K2NiC2 (space group P-3m1)
functional: r2SCAN+rVV10 with independent particles and HSE06's gap, where absorption reaches 1 per μm
photon energy at which absorption reaches 1 per μm: 1.14 eV

PbCl2-type ThS2 (space group Pnma)
functional: an independent-particle absorption spectrum (r2SCAN+rVV10, shifted to HSE06's gap)
photon energy at which absorption reaches 1 per μm: 2.68 eV
electronic permittivity by independent particles: 8.14
spread of the onset of absorption between polarisations: 0.30 eV
calculated height of the onset of absorption above the band gap: 0.92 eV

monoclinic Zn2B2O5 (space group Cm, #8), gap: HSE06, wavelength: 589, thickness: 500
functional: r2SCAN+rVV10 with independent particles and HSE06's gap, where absorption reaches 1 per μm
remark: by direct transitions alone, 0.35 eV above the indirect gap
photon energy at which absorption reaches 1 per μm: 5.54 eV

orthorhombic CdZn2O3 (space group Cmc21, #36)
functional: r2SCAN with independent particles and r2SCAN's gap, where absorption reaches 1 per μm
photon energy at which absorption reaches 1 per μm: 0.74 eV

orthorhombic NaGeNSe (space group Pca21, #29)
functional: r2SCAN+rVV10 with independent particles and HSE06's gap, where absorption reaches 1 per μm
remark: 0.36 eV above the gap
photon energy at which absorption reaches 1 per μm: 2.71 eV

trigonal Ti2O3(TeO3) (space group P31m, #157)
functional: r2SCAN with independent particles and HSE06's gap, where absorption reaches 1 per μm
photon energy at which absorption reaches 1 per μm: 3.65 eV

monoclinic Ca2TaN3 (space group C2/m, #12), gap: HSE06, wavelength: 589, thickness: 500
functional: r2SCAN with independent particles and HSE06's gap, where absorption reaches 1 per μm
remark: by direct transitions alone, 0.64 eV above the indirect gap
photon energy at which absorption reaches 1 per μm: 2.42 eV

rhombohedral GeSe
functional: r2SCAN+rVV10 with independent particles and G0W0's gap, where absorption reaches 1 per μm
remark: by direct transitions alone, 0.12 eV above the indirect gap
photon energy at which absorption reaches 1 per μm: 0.76 eV

triclinic Hg8Sb3O4F15 (space group P-1, #2)
functional: r2SCAN with independent particles and HSE06's gap, where absorption reaches 1 per μm
remark: by direct transitions alone, 0.15 eV above the indirect gap
photon energy at which absorption reaches 1 per μm: 3.36 eV

orthorhombic Ag3I2Cl (space group Imm2, #44)
functional: r2SCAN+rVV10 with independent particles and HSE06's gap, where absorption reaches 1 per μm
photon energy at which absorption reaches 1 per μm: 2.51 eV

tetragonal NaGaTe2 (space group I4/mcm, #140)
functional: r2SCAN+rVV10 with independent particles and HSE06's gap, where absorption reaches 1 per μm
remark: by direct transitions alone, 1.32 eV above the indirect gap
photon energy at which absorption reaches 1 per μm: 2.18 eV

trigonal LuAgMgS3 (space group P3m1, #156)
functional: r2SCAN with independent particles and HSE06's gap, where absorption reaches 1 per μm
remark: by direct transitions alone, 1.48 eV above the indirect gap
photon energy at which absorption reaches 1 per μm: 3.13 eV

Sb2O3 (space group Fd-3m)
functional: r2SCAN with independent particles and HSE06's gap, where absorption reaches 1 per μm
remark: by direct transitions alone, 0.17 eV above the indirect gap
photon energy at which absorption reaches 1 per μm: 4.51 eV

2H-SnS2 (space group P-3m1)
functional: r2SCAN+rVV10 with independent particles and r2SCAN+rVV10's gap, where absorption reaches 1 per μm
remark: by direct transitions alone, 0.51 eV above the indirect gap
photon energy at which absorption reaches 1 per μm: 2.24 eV

triclinic Cd2B5O9I·H2O (space group P1, #1), gap: HSE06, wavelength: 532, thickness: 500
functional: PBEsol with independent particles and HSE06's gap, where absorption reaches 1 per μm
photon energy at which absorption reaches 1 per μm: 4.85 eV

rhombohedral Mg3ONBr (space group R3m, #160)
functional: r2SCAN+rVV10 with independent particles and r2SCAN+rVV10's gap, where absorption reaches 1 per μm
photon energy at which absorption reaches 1 per μm: 2.42 eV

monoclinic AsTeI (space group P21/m, #11), gap: HSE06, wavelength: 589, thickness: 500
functional: r2SCAN+D4 with independent particles and HSE06's gap, where absorption reaches 1 per μm
photon energy at which absorption reaches 1 per μm: 1.38 eV

rhombohedral Ba3B2S6 (space group R-3c, #167)
functional: r2SCAN+rVV10 with independent particles and HSE06's gap, where absorption reaches 1 per μm
remark: by direct transitions alone, 0.18 eV above the indirect gap
photon energy at which absorption reaches 1 per μm: 4.14 eV

orthorhombic Cd2ZnTe3 (space group Cmc21, #36)
functional: r2SCAN+rVV10 with independent particles and r2SCAN+rVV10's gap, where absorption reaches 1 per μm
photon energy at which absorption reaches 1 per μm: 1.48 eV

orthorhombic KCuThTeS2 (space group Cmcm, #63), gap: HSE06, wavelength: 589, thickness: 500
functional: r2SCAN with independent particles and HSE06's gap, where absorption reaches 1 per μm
photon energy at which absorption reaches 1 per μm: 2.93 eV

rhombohedral GaSi2P (space group R3m, #160)
functional: r2SCAN with independent particles and HSE06's gap, where absorption reaches 1 per μm
remark: by direct transitions alone, 1.12 eV above the indirect gap
photon energy at which absorption reaches 1 per μm: 2.59 eV

tetragonal Sr3YSbTe3 (space group P4/mmm, #123)
functional: r2SCAN+rVV10 with independent particles and HSE06's gap, where absorption reaches 1 per μm
photon energy at which absorption reaches 1 per μm: 0.72 eV

trigonal Rb4(TeO3)Te (space group P3m1, #156)
functional: r2SCAN with independent particles and HSE06's gap, where absorption reaches 1 per μm
remark: by direct transitions alone, 0.04 eV above the indirect gap
photon energy at which absorption reaches 1 per μm: 3.54 eV

tetragonal LiBaP (space group P4/nmm, #129)
functional: r2SCAN+rVV10 with independent particles and HSE06's gap, where absorption reaches 1 per μm
photon energy at which absorption reaches 1 per μm: 0.80 eV